Calculated properties

Within HSE, Cd2Ge (cadmium germanide) (Fm-3m) (remark: without LO-TO splitting) is found to have a highest Γ-point phonon frequency of 118 cm^-1. Ga3SeS (P2/m) was studied in r²SCAN (remark: without LO-TO splitting), where its highest Γ-point phonon frequency equals 218 cm^-1. Within GGA-PBEsol, InAl2P2Sb (Cm) (uniaxially strained by -1.2% along [100]) (remark: without LO-TO splitting) is found to have a highest Γ-point phonon frequency of 438 cm^-1. RbNaTeCl6 (P312) was studied in GGA-PBEsol (remark: without LO-TO splitting), where its highest Γ-point phonon frequency equals 275 cm^-1. Within rVV10, AlSnSe3 (aluminum tin selenide) (P-31m) (remark: without LO-TO splitting) is found to have a highest Γ-point phonon frequency of 284 cm^-1. intermetallic TiPdNiAl (F-43m) was studied in GGA-PBEsol (remark: without LO-TO splitting), where its highest Γ-point phonon frequency equals 296 cm^-1. Be2SnGeAs4 (I-4) was studied in GGA-PBEsol (remark: without LO-TO splitting), where its highest Γ-point phonon frequency equals 556 cm^-1. CdAs2 (cadmium arsenide) (I4_122) (biaxially strained by -4.5% in the (110) plane, cell otherwise fixed) was studied in r²SCAN (remark: without LO-TO splitting), where its highest Γ-point phonon frequency equals 273 cm^-1.